Computed values

crystal & space group & system & experiment & method & remark & result \\
\hline
Al$_2$TeSe$_4$ & #87 & -1% strain applied along the [110] axis & - & DD-RSH-CAM & - & calculated minimum direct band gap 2.753 eV \\
KGdPo$_2$ & #194 & - & - & PBEsol+SOC & - & largest on-site spin moment 6.695 μB; magnitude of the largest atomic orbital magnetic moment 0.172 μB \\
intermetallic MgAuPtAl & #216 & in the unit cell of MgRhPtAl & - & HSEsol & - & electronic DOS in a window of about ±0.2 eV centered on the Fermi energy 0.220 states/eV per atom; mean magnitude of the group velocity on the Fermi surface 14.13 10⁵ m/s \\
Ca$_3$S$_2$Se & #164 & under biaxial strain of -3.6% in the (10$\bar{1}$0) plane & - & DFT-PBEsol & without LO-TO splitting & top zone-centre optical mode 320 cm-1 \\
CsVSe2 & C2/c & - & - & DFT-r2SCAN & - & a 7.800 Å; lattice parameter b 12.90 Å; unit cell dimension c 6.041 Å; ρ 4.053 g/cm³; mean nearest-neighbour (NN) spacing 2.748 Å; interaxial angle β in the conventional cell 112.8 degrees \\
rock-salt TaC & Fm-3m & +1.5% uniaxial strain along [110] & unstrained TaC (face-centred cubic, Fm-3m): density 14.3 g/cm³ & DFT-r2SCAN & - & ρ 14.32 g/cm³; mean nearest-neighbour (NN) spacing 2.226 Å; minimum first-shell coordination distance d$_{min}$ of C 2.226 Å; distance from carbon to the furthest atom in its first coordination sphere 2.242 Å; ⟨ε$_⊥$⟩ -0.392 % \\
CsRbV$_2$N$_4$ (cesium rubidium vanadium nitride) & #216 & - & - & DFT-r2SCAN & doubtful: the cell and its end members may not have kept one structure & ΔH$_{mix}$ relative to RbVN$_2$ (Fd$\bar{3}$m) and CsVN$_2$ (Fd$\bar{3}$m) -2.328 meV/atom \\
Sr2HfO4 & Pbam & - & - & DFT-r2SCAN & - & V/N 14.8 Å³ per atom \\
K2CaCl4 & C2/m & +2% biaxial strain in the (010) plane, other dimensions held & - & DFT-HSE06 & - & calculated band-gap energy 6.34 eV \\
La3H2FCl6 & Cm & - & - & r2SCAN+rVV10 & - & E$_{form}$ -2.58 eV atom⁻¹ \\
Fe3Al & Fm-3m & - & saturation moment per atom 1.3 μB & revTPSS & - & magnetization M 1.50 μ_B/atom \\
Sn3Pb2Si3 & P3m1 & - & - & DFT-r2SCAN & - & lowest ω$_{opt}$(Γ) (< 0 if imaginary) 30.93 cm-1 \\
intermetallic HfPdCuIn & #216 & under biaxial strain of +1.5% in the (110) plane & - & SevenNet-l3i5 (machine-learned potential) & without LO-TO splitting & top zone-centre optical mode 167 cm-1 \\
PtPdNi2Si2 & P4mm & - & - & SCAN & - & electronic DOS in a window of about ±0.2 eV centered on the Fermi energy 0.162 states/eV per atom \\
CdHg$_2$Zn$_2$Se$_5$ (cadmium mercury zinc selenide) & #119 & - & - & DFT-HSE06 & - & calculated band-gap energy 0.95 eV \\
intermetallic CoRu$_7$ & #225 & - & - & PBEsol+SOC & - & electronic DOS in a window of about ±0.2 eV centered on the Fermi energy 1.016 states/eV per atom \\
PbHg$_2$ZnTe$_2$S$_2$ & #25 & - & - & optB88-vdW & - & highest Γ-point phonon frequency of the simulation cell 234.3 cm-1 \\
LaCoIrGe$_2$ (lanthanum cobalt iridium germanide) & #119 & - & - & LAK & - & V/N 18.6 Å³ per atom \\
α-germanium(IV) nitride & - & under biaxial strain of +3.6% in the (11$\bar{2}$0) plane & - & DFT-PBEsol & - & V/N 13.0 Å³ per atom \\
barium hexafluorotitanate & #225 & - & - & vdW-DF-cx & - & lowest ω$_{opt}$(Γ) (< 0 if imaginary) -46.93 cm-1 \\
Al$_6$PAs$_5$ & #115 & at 3 gigapascals & - & DFT-r2SCAN & - & a 3.944 Å; unit cell dimension c 16.72 Å; ρ 3.624 g/cm³; mean nearest-neighbour (NN) spacing 2.410 Å; minimum first-shell coordination distance d$_{min}$ of As 2.423 Å; distance from arsenic to the furthest atom in its first coordination sphere 2.424 Å \\
CsCl-type ruthenium aluminide & - & strained +1.5% in shear between [001] and [110] & - & DFT-r2SCAN & - & mean nearest-neighbour (NN) spacing 2.564 Å; minimum first-shell coordination distance d$_{min}$ of Ru 2.564 Å; distance from ruthenium to the furthest atom in its first coordination sphere 2.601 Å \\
chromium disulfide & #205 & - & - & DFT-r2SCAN & - & lowest ω$_{opt}$(Γ) (< 0 if imaginary) 152.0 cm-1 \\
Ir3Ga2Al & P4/mmm & +0.75% biaxial strain in the (001) plane & - & DFT-r2SCAN & without LO-TO splitting & top zone-centre optical mode 367 cm-1 \\